ilmenite LiNbO₃, +1.5% uniaxial strain along [1-100]
functional: PET-OMat-S (machine-learned potential)
strain energy per atom: 0.977 meV atom⁻¹
uniaxial stress (tension positive): 1.802 GPa

Mo₅NbTa₄ (space group P4/mmm), +1.5% shear strain between [100] and [001]
functional: SevenNet-l3i5 (machine-learned potential)
strain energy per atom: 0.625 meV atom⁻¹
shear stress: 0.787 GPa

AsBa₂GaPd₆ (space group R3̄m), -1.5% uniaxial strain along [0001], other dimensions held
functional: PBEsol
strain energy per atom: 1.798 meV atom⁻¹
uniaxial stress (tension positive): -1.828 GPa

HgPb₂Sn₃Te₆ (space group C2/m), -1.6% uniaxial strain along [010]
functional: r2SCAN
remark: doubtful
strain energy per atom: 1.417 meV atom⁻¹

Ag₅F₂O₄P (space group Amm2), +1.5% uniaxial strain along [100]
functional: SevenNet-l3i5+D3(BJ) (machine-learned potential)
strain energy per atom: 0.466 meV atom⁻¹
uniaxial stress (tension positive): 0.696 GPa

lonsdaleite Ge, +4.5% shear strain between [0001] and [1-100]
functional: Tersoff (force field)
strain energy per atom: 7.596 meV atom⁻¹
shear stress: 2.368 GPa

CoNi₃Pt₂Si₆ (space group P4mm), +0.5% uniaxial strain along [110]
functional: MACE-MPA-0 (machine-learned potential)
strain energy per atom: 0.221 meV atom⁻¹
uniaxial stress (tension positive): 1.124 GPa

Sb₄Te₃ (space group R3̄m), -1.5% uniaxial strain along [11-20]
functional: LDA
strain energy per atom: 1.302 meV atom⁻¹
uniaxial stress (tension positive): -0.879 GPa

Fe₂Ni (space group P3̄m1), -3% biaxial strain in the (11-20) plane, other dimensions held
functional: EAM (force field)
strain energy per atom: 27.75 meV atom⁻¹
average in-plane stress (tensile positive): -14.75 GPa

Co₅Ni (space group Cmmm), +1.6% uniaxial strain along [100], other dimensions held
functional: EAM (force field)
strain energy per atom: 2.058 meV atom⁻¹
uniaxial stress (tension positive): 3.357 GPa

Ag₂ClI (space group P3m1), +1.5% uniaxial strain along [11-20], other dimensions held
functional: PBEsol
strain energy per atom: 0.774 meV atom⁻¹
uniaxial stress (tension positive): 0.613 GPa

AuCu₅Sn₆ (space group C2/m), +2.25% shear strain between [001] and [010]
functional: PET-MAD-S 1.6 (machine-learned potential)
strain energy per atom: 0.683 meV atom⁻¹
shear stress: 0.488 GPa

CoRhSiTi (space group Cmmm), -1% biaxial strain in the (001) plane
functional: PET-OMat-S (machine-learned potential)
strain energy per atom: 3.022 meV atom⁻¹
average in-plane stress (tensile positive): -3.759 GPa

Pt₇Zr (space group Fm3̄m), +3% uniaxial strain along [111], other dimensions held
functional: EAM (force field)
strain energy per atom: 9.231 meV atom⁻¹
uniaxial stress (tension positive): 5.652 GPa

Al₄LaOs (space group Pmma), +2.4% biaxial strain in the (010) plane, other dimensions held
functional: MACE-MPA-0 (machine-learned potential)
strain energy per atom: 13.50 meV atom⁻¹
average in-plane stress (tensile positive): 4.384 GPa

GePb₇Sn₈ (space group P4̄), -0.8% biaxial strain in the (110) plane
functional: PET-MAD-S 1.6 (machine-learned potential)
strain energy per atom: 1.016 meV atom⁻¹
average in-plane stress (tensile positive): -0.547 GPa